Calculated properties

compound  case  theory  remark  total energy of the corresponding bulk phase relative to the bulk m-phase (P21/c) [meV per cation]
free-standing (101) slab of polar orthorhombic (Pca21) Hf0.5Zr0.5O2 with 8 cation layers  c-axis polarization, plane-by-plane Hf/Zr alternation, top and bottom each with 1 NH in place of O per 37 Å² cell  PBEsol on r2SCAN+rVV10 geometries  not checked against measurements  55.2
unsupported (112) nanosheet comprising 8 cationic layers of t-HfO2 (P42/nmc)  reference cell for hkl: 3.6 × 3.6 × 5.2 Å, adsorbate loading per face: 1 NH3 per 36 Å²  one-shot HSE06 on r2SCAN+rVV10 orbitals and geometries  not checked against measurements  155.5
unsupported (001) nanosheet comprising 6 cationic layers of t-ZrO2 (P42/nmc)  reference cell for hkl: 3.6 × 3.6 × 5.2 Å, adsorbate loading per face: 1 HF per 26 Å²  one-shot HSE06 on r2SCAN+rVV10 orbitals and geometries  not checked against measurements  96.6